First-principles data

1. NaB6C in Amm2, +2% biaxial strain in the (001) plane: HSE06 distance from B to its farthest first-shell neighbor 1.930 Å, strain perpendicular to the (001) plane -0.501 %
2. Hf6ZrTiN2 in P4/mmm: r2SCAN N(E) within ~0.2 eV of EF 0.832 states/eV per atom
3. Ga₂S₂Te in I4₁md, no. 109, -0.5% uniaxial strain along [100]: HSE06 calculated minimum vertical band gap 3.173 eV
4. MgHg2ZnTe4 in Pmm2, -3% uniaxial strain along [001], other dimensions held: HSE06 electron effective mass m* 0.09 m0
5. AgAuSnO₂ in C2/c, no. 15: MACE-MPA-0 (machine-learned potential) volume per atom 17.5 Å3/atom
6. C₆H₂Br₂N₂O in P2₁2₁2₁, no. 19, at 2 GPa: HSE06+D3 calculated bandgap 2.73 eV
7. TiSi₃O₈ in P2/m, no. 10, +1% biaxial strain in the (001) plane: PBE0 calculated minimum vertical band gap 3.583 eV
8. Mg₄FeSTe₄ in I4̄, no. 82: rVV10+SOC N(E) within ~0.2 eV of EF 0.498 states/eV per atom, maximum site-projected spin moment 3.194 μ_B, magnitude of the largest atomic orbital magnetic moment 0.138 μ_B
9. FeCo₃ in I4/mmm, no. 139: PBEsol volume per atom 10.6 Å3/atom
10. titanium nitride in I4/mmm, no. 139: r2SCAN calculated bandgap 0.00 eV [experiment: TiN (phase not stated): band gap = 0 eV (metallic, no gap)]
11. Nb₂Co₂GaP in I4̄2d, no. 122: MACE-MPA-0 (machine-learned potential) volume per atom 15.2 Å3/atom
12. CoPd2 in Immm, +1.5% biaxial strain in the (001) plane: PBEsol+DMFT max. long-lived d moment (PM state) 1.882 μ_B, largest instantaneous d-shell magnetic moment 1.992 μ_B
13. Ge4SnO5 in I4: HSE06 calculated bandgap 1.36 eV
14. MoAu₅ in Cmmm, no. 65, on the lattice of MoRh5: r2SCAN ⟨dNN⟩ 2.682 Å, mean bond length between the Au site and its 12 nearest neighbours 2.705 Å
15. K2TaNbO6 in Cm, +2% uniaxial strain along [001]: r2SCAN calculated bandgap 2.41 eV [experiment: unstrained KTa0.5Nb0.5O3 (alloy): band gap = 3.6 eV]
16. Ti4InN3 in P63/mmc: SCAN (remark: doubtful: it includes the strain energy of another functional's geometry) E_f -1.63 eV/atom
17. ZrCr2MnO8 in Cm, on the lattice of TiCr2MnO8: PBEsol net spin moment 0.58 μB/atom
18. La₄RhZn₃ in Pmm2, no. 25: PET-MAD-S 1.6 (machine-learned potential) (remark: doubtful: it relaxed to a cell whose proportions differ from the given one's by over 8%) lowest ω_opt(Γ) (< 0 if imaginary) 19.83 1/cm
19. PtCu₈ in I4/mmm, no. 139: r2SCAN N(E) within ~0.2 eV of EF 0.282 states/eV per atom
20. C₃₈H₄₀Cl₆N₆O₂S₂ in P1̄, no. 2, at 2 GPa: LDA calculated minimum vertical band gap 0.591 eV
21. Hf₅SnN₈ in F4̄3m, no. 216: r2SCAN orientationally averaged effective hole mass (harmonic average) 0.600 m0, G_VRH 108.6 GPa, polycrystalline Young's modulus (Hill) 279.9 GPa, single-crystal elastic constant C11 332.5 GPa, single-crystal elastic constant C12 165.1 GPa
22. Mo₂TaNbAs₆ in Cm, no. 8, at 3 GPa: PBEsol volume per atom 17.3 Å3/atom
23. Mg₃Y₄Fe₂ in P2/m, no. 10: PBEsol (remark: without LO-TO splitting) ω_max(Γ) 291 1/cm
24. FeGaIn in Pmmm: PBEsol (remark: doubtful) electron spin polarization in an energy window around EF -11.79 %
25. CaSiBr₆ in R3̄, no. 148: EV93 electron effective mass m* 2.50 m0
26. Hf3Zr3GeSi2 in P-62m: r2SCAN ρ_calc 8.843 g cm⁻³, ⟨dNN⟩ 2.779 Å, lattice constant a 7.381 Å, unit cell dimension c 3.733 Å, mean bond length between the Zr site and its 12 nearest neighbours 3.053 Å
27. platinum diselenide in P6₃/mmc, no. 194: RPA@r2SCAN E_f 0.06 eV/atom
28. W2Se3Te in P3m1: HSE06 calculated minimum vertical band gap 1.433 eV
29. C6H6N2OS2 in P21, at 1 GPa: r2SCAN+D3(BJ) lowest ω_opt(Γ) (< 0 if imaginary) 59.08 1/cm
30. B13N2 in R-3m: r2SCAN-L calculated bandgap 0.00 eV
31. zinc aluminate spinel: HSE06 calculated bandgap 5.93 eV
32. Cs₂IrCl₂Br₄ in I4/mmm, no. 139: SevenNet-0 (machine-learned potential) lowest ω_opt(Γ) (< 0 if imaginary) 16.47 1/cm